Calculated properties

tetragonal Sc4AsSe3 (space group I4/mmm) was studied in r2SCAN, where its intrinsic London penetration depth from r²SCAN, with any correction for spin-orbit coupling equals 50 nm, its r2SCAN superconducting coherence length in the clean limit, including any spin-orbit correction equals 2865 nm, its electron–phonon coupling constant times mean square phonon energy (r2SCAN, including any spin–orbit correction) equals 149 meV² and its ω_log equals 18.0 meV.

LiTi2S4 (space group C2/m) was studied in r2SCAN, where its intrinsic London penetration depth from r²SCAN, with any correction for spin-orbit coupling equals 80 nm, its r2SCAN superconducting coherence length in the clean limit, including any spin-orbit correction equals 973 nm, its electron–phonon coupling constant times mean square phonon energy (r2SCAN, including any spin–orbit correction) equals 243 meV² and its Allen-Dynes logarithmic average frequency ω_ln (r2SCAN, any SOC correction included) equals 19.4 meV.

Zr3In (space group Pm-3m) was studied in r2SCAN, where its intrinsic London penetration depth from r²SCAN, with any correction for spin-orbit coupling equals 63 nm, its r2SCAN superconducting coherence length in the clean limit, including any spin-orbit correction equals 1063 nm, its electron–phonon coupling constant times mean square phonon energy (r2SCAN, including any spin–orbit correction) equals 110 meV² and its Allen-Dynes logarithmic average frequency ω_ln (r2SCAN, any SOC correction included) equals 14.6 meV.

Heusler ScPd2In (space group Fm-3m) was studied in r2SCAN, where its intrinsic London penetration depth from r²SCAN, with any correction for spin-orbit coupling equals 40 nm, its r2SCAN superconducting coherence length in the clean limit, including any spin-orbit correction equals 1727 nm, its electron–phonon coupling constant times mean square phonon energy (r2SCAN, including any spin–orbit correction) equals 68 meV², its Allen-Dynes logarithmic average frequency ω_ln (r2SCAN, any SOC correction included) equals 9.3 meV and its depairing current density J_d of the defect-free crystal equals 3.6 MA/cm².